Calculated properties

Hf replacing Zn, plus added H, near the interface of an amorphous HfO2 layer on amorphous InGaZn4O7, 2.1 Å into the amorphous InGaZn4O7 from interface 1 | HSE06 (remark: one site in one model; shallow levels aren't counted) | stable charge across the gap of amorphous InGaZn4O7 3 e